First-principles data

PET-OMat-S (machine-learned potential) run on tetragonal RbKMg2Sb2 (P4mm) finished: bulk modulus K = 20 GPa
PBEsol run on ZrAgIn2 (P4/mmm) finished: product of resistivity and electron mean free path, averaged over directions = 17.12 10⁻¹⁶ Ω m², basal-plane resistivity scaling figure of merit (ρ_0λ) = 19.63 10⁻¹⁶ Ω m², ρ_0λ along c = 13.63 10⁻¹⁶ Ω m², Voigt-Reuss-Hill Poisson ratio ν_VRH = 0.285, longitudinal wave velocity of the polycrystalline aggregate = 4.374 km s⁻¹, isotropic aggregate V_S = 2.397 km s⁻¹
PBEsol run on tetragonal CaSnN2 (I-42d) finished: electron band mass = 0.24 mₑ
LDA run on ReWCr10 (C2/m) finished: calculated energy band gap = 0.0 eV
r2SCAN run on tetragonal VAu4 (I4/m) (remark: not the ground state) finished: E_f = -0.1 eV/atom
TM run on trigonal HfVW (P3m1) finished: near-Fermi-level density of states (DOS, window half-width ≈ 0.2 eV) = 1.123 states/eV per atom, mean Fermi velocity ⟨v_F⟩ = 2.941 10⁵ m/s
HISS run on orthorhombic TiGaSi (Cmcm), +2.4% biaxial strain in the (001) plane finished: calculated energy band gap = 0.0 eV
r2SCAN run on Sc3RhNi2 (P4/mmm) finished: E_f = -0.7 eV/atom
HSE12+SOC run on HfSnSe2Te2 (C2/m) finished: calculated energy band gap = 0.0 eV
r2SCAN run on cubic sodium hexafluoroniobate (Fm-3m) finished: E_f = -3.4 eV/atom
MACE-MPA-0 (machine-learned potential) run on cubic PdAl (P2_13) finished: volume = 15 A^3/atom
LDA run on cubic CaLaAgCu (F-43m) finished: volume = 23 A^3/atom
r2SCAN run on monoclinic In2PbGeI4Br2 (Cm) finished: electron band mass = 0.49 mₑ
BLYP run on monoclinic BaSrCdB2O6 (Cm) (remark: doubtful: it includes the strain energy of another functional's geometry) finished: E_f = -2.6 eV/atom
r2SCAN run on tetragonal Ni2WCu (P4/mmm) finished: near-Fermi-level density of states (DOS, window half-width ≈ 0.2 eV) = 0.535 states/eV per atom, mean Fermi velocity ⟨v_F⟩ = 4.333 10⁵ m/s, shear modulus (VRH average) = 90.45 GPa, VRH Young's modulus = 239.3 GPa, stiffness matrix element C11 = 377.1 GPa, stiffness matrix element C12 = 141.5 GPa
SOGGA run on orthorhombic TaNbMo6 (Amm2) finished: near-Fermi-level density of states (DOS, window half-width ≈ 0.2 eV) = 0.498 states/eV per atom